DFT results

1. pristine anatase TiO2(101), surface Ti atom (bonded to 5 O, and to Br of the adsorbate; 0.8 Å below the adsorbate-free surface's top heavy atom) beside intact adsorbed HBr, at a coverage of 0.86/nm²: r2SCAN ΔSCF on r2SCAN+rVV10 geometries (remark: its lab check passed, but had no case like this; at best metastable, as a reacted form is lower; less sure for a transition metal in a compound) Ti 2p3/2 core-level shift with respect to the substrate line -0.07 eV, initial-state contribution to the Ti 2p3/2 core-level shift relative to the substrate peak -0.29 eV, screening component of the substrate-referenced titanium 2p3/2 binding-energy shift 0.22 eV
2. bare TiN(100), surface Ti atom (bonded to 5 N, and to F of the adsorbate; 0.1 Å above the adsorbate-free surface's top heavy atom) beside reacted CF (split into C (on N and Ti) and F (on Ti)), coverage 0.86 per nm²: RPBE ΔSCF on r2SCAN+rVV10 geometries (remark: its lab check passed, but had no case like this; other products may be lower) Ti 2p3/2 core-level shift with respect to the substrate line 0.78 eV